DFT results

When AlReGe in I4mm, tetragonal is calculated with r2SCAN, the bulk modulus K is 207 GPa.
We ran r2SCAN+rVV10 on In$_{3}$BiS$_{4}$ in Cc, monoclinic and found that its bulk modulus K is 37 GPa.
When RhNi$_{4}$Nb in F-43m, cubic is calculated with r2SCAN, the bulk modulus K is 243 GPa.
We ran r2SCAN on Ca5Rh in Pnma and found that its bulk modulus K is 24 GPa.
We ran r2SCAN on AlO in Pnnm, orthorhombic and found that its bulk modulus K is 75 GPa.
When Co$_{4}$GdB in P6/mmm, hexagonal is calculated with r2SCAN, the bulk modulus K is 160 GPa.
When NiCu2 in P-3m1 is calculated with PBEsol, the bulk modulus K is 191 GPa.
We ran r2SCAN on TaMn$_{2}$Se$_{6}$ in P-31m, trigonal and found that its bulk modulus K is 27 GPa.
We ran r2SCAN on ThNiGe2 in Cmcm and found that its bulk modulus K is 127 GPa.
When ScY$_{3}$O in Pm-3m, cubic is calculated with r2SCAN+rVV10, the bulk modulus K is 67 GPa.
We ran r2SCAN on L12-ordered CuPt$_{3}$ and found that its bulk modulus K is 246 GPa.
We ran r2SCAN on Ru$_{5}$TaSi$_{4}$ in P4/mmm, tetragonal and found that its bulk modulus K is 277 GPa.
We ran r2SCAN on Nb$_{3}$B$_{2}$ in P4/mbm, tetragonal and found that its bulk modulus K is 246 GPa.
We ran r2SCAN on Hf2CoSi2 in C2/m and found that its bulk modulus K is 174 GPa.
We ran r2SCAN on HgCuAgSiSe$_{4}$ in I-4, tetragonal and found that its bulk modulus K is 60 GPa.
We ran r2SCAN on Ca$_{9}$Si$_{5}$ in P6$_{3}$/m, hexagonal and found that its bulk modulus K is 42 GPa.
When Sb$_{3}$AsTe$_{3}$ in R-3m, rhombohedral is calculated with r2SCAN+rVV10, the bulk modulus K is 36 GPa.
When CdCu$_{2}$SiS$_{4}$ in Pc, monoclinic is calculated with r2SCAN+rVV10, the bulk modulus K is 82 GPa.
When double perovskite IrCaSr$_{2}$O$_{6}$ is calculated with r2SCAN, the bulk modulus K is 125 GPa.
We ran r2SCAN+rVV10 on barite-type KClO$_{4}$ and found that its bulk modulus K is 26 GPa. Experiment gives it a bulk modulus of 19.3 GPa.
We ran LDA on SrLa2Cu6 in P6/mmm and found that its bulk modulus K is 75 GPa.
We ran r2SCAN+rVV10 on CoBiC$_{3}$O$_{3}$ in I4$_{1}$/amd, tetragonal and found that its bulk modulus K is 14 GPa.
When InAg$_{4}$Li$_{4}$ in I4/mmm, tetragonal is calculated with r2SCAN, the bulk modulus K is 51 GPa.
We ran r2SCAN on Hf$_{2}$Nd$_{2}$O$_{7}$ in Fd-3m, cubic and found that its bulk modulus K is 181 GPa.